Computed values

Formula; Symmetry; Case; Theory; Remark; net spin magnetic moment per cell [μ_B]; Largest local magnetic moment (spin contribution) [μ_B]
zinc-blende SnC; F-43m; Bi substituting for Sn, 1 in 16; HSE06 hybrid DFT; doubtful; 0.496; 0.019
wurtzite InP; P6_3mc; Ge replacing P, 25% Ge; DFT-LDA; doubtful; 0.184; 0.066
c-BN; -; O replacing N, 1 in 27; PBE+D3; doubtful; 0.388; 0.011
Ga2O4Zn; I4_1/amd; Mn replacing Zn, 1 in 4; DFT (PBEsol); -; 5.001; 4.357
MgO2Zn; P-4m2; Cu replacing Mg, 1 in 8; DFT-LDA; -; 0.999; 0.549
gamma-N4Si3; -; neutral N self-interstitial, 28-atom cell; DFT (PBE); doubtful; 0.500; 0.105
N2SiZn; R3m; C replacing N (next to 1 Si), under -1.2% of biaxial strain in the (0001) plane (on the ordered crystal's own axes), 12.5% C; DFT (PBEsol); doubtful; 0.312; 0.080
HfO4Si; F-43m; B replacing Si, 1 in 4; DFT (PBE); -; 1; 0.221
CaCl2; R-3m; Se substituting for Cl, 1 in 32; DFT-LDA; -; 0.998; 0.454
Ge8Si5Sn3; Pmm2; vanadium replacing Si (site 3 of 4), 1 in 10; DFT (PBE); doubtful: the moment doesn't fit the electron count, so bands are partly filled on this k-mesh; 1.645; 1.661
AlCu2GaO4; P-3m1; Zn replacing Cu, 1 in 8; DFT (PBE); doubtful; 0.500; 0.043
Ge3Si3N8; R3; neutral Ge vacancy, 28-atom cell; TPSS; -; 4; 0.530
GeHfN8Si4; Pm; neutral Si vacancy (site 2 of 4), 42-atom cell; DFT (PBE); -; 3.942; 0.770
Fe2HfO6Sr; R3; neutral Sr vacancy, 40-atom cell; DFT (PBE); -; 2.001; 3.738
Ge3N8Si2Sn; Pm; neutral N self-interstitial, 28-atom cell; vdW-DF2; -; 1; 0.521
AlCuSe4Si; I-4; neutral Al vacancy, 35-atom cell; r2SCAN meta-GGA; -; 1; 0.112
MoO6W; P4cc; Ta replacing Mo, 1 in 4; r2SCAN meta-GGA; doubtful: the moment doesn't fit the electron count, so bands are partly filled on this k-mesh; 0.586; 0.072
Sn3Ge3N8; P-6; C substituting for N (next to 1 Ge and 2 Sn), 1 in 16; DFT (PBEsol); -; 1; 0.368
α-quartz GeO2; -; N replacing O, 1 in 18; BLYP; -; 1; 0.587
CLiNS; P6_3mc; O replacing N, 25% O; rSCAN; -; 1; 0.217
Mg2N4SiSn; I-4; neutral antisite Mg on the Si sublattice, 40-atom cell; DFT (PBEsol); -; 1.999; 0.218
AlGaIn2O6; R3; neutral Ga vacancy, 40-atom cell; PBEsol+D3; -; 3; 0.331
CdMgS2; P3m1; Ga replacing Cd, 1 in 9; DFT (PBEsol); doubtful; 0.005; 0.001
In4AsP3; P-43m; neutral As vacancy, 32-atom cell; DFT (PBEsol); doubtful; 0.329; 0.020